DFT results

1. NPtTi$_{2}$ [Cmcm]: r²SCAN smallest unscreened plasma frequency for any polarisation direction 2.50 eV, largest principal value of the plasma frequency tensor 4.17 eV, ω$_{p}$,a 4.17 eV, intraband plasma frequency for b-axis polarisation 2.50 eV, ω$_{p}$,c 4.05 eV, rms group velocity of electrons at the Fermi energy 3.83 10⁵ m/s
2. rock-salt HfN [Fm$\bar{3}$m]: r2SCAN+rVV10 smallest unscreened plasma frequency for any polarisation direction 9.40 eV, largest principal value of the plasma frequency tensor 9.40 eV, ω$_{p}$,a 9.40 eV, intraband plasma frequency for b-axis polarisation 9.40 eV, ω$_{p}$,c 9.40 eV, rms group velocity of electrons at the Fermi energy 11.42 10⁵ m/s
3. FeB-type SiTi: r²SCAN smallest unscreened plasma frequency for any polarisation direction 2.43 eV, largest principal value of the plasma frequency tensor 2.51 eV, ω$_{p}$,a 2.43 eV, intraband plasma frequency for b-axis polarisation 2.51 eV, ω$_{p}$,c 2.46 eV, rms group velocity of electrons at the Fermi energy 3.81 10⁵ m/s
4. MoPt3Si4 [Pnma]: r²SCAN smallest unscreened plasma frequency for any polarisation direction 2.05 eV, largest principal value of the plasma frequency tensor 3.86 eV, ω$_{p}$,a 3.11 eV, intraband plasma frequency for b-axis polarisation 3.86 eV, ω$_{p}$,c 2.05 eV, rms group velocity of electrons at the Fermi energy 5.26 10⁵ m/s
5. Ti5Si4 [Pnma]: r²SCAN smallest unscreened plasma frequency for any polarisation direction 1.62 eV, largest principal value of the plasma frequency tensor 2.17 eV, ω$_{p}$,a 1.89 eV, intraband plasma frequency for b-axis polarisation 1.62 eV, ω$_{p}$,c 2.17 eV, rms group velocity of electrons at the Fermi energy 2.02 10⁵ m/s